DFT results

r2SCAN gives the Co-C pair (Co on Cu's site and interstitial C) in Cu (Fm-3m) (108-site supercell, 4.03 Å apart, sharing 1 host neighbour, C beside 6 Cu) (remark: a lower filling of the d orbitals may be missing) an atomic magnetic moment of cobalt of 1.87 μB and an atomic magnetic moment of carbon of 0.00 μB.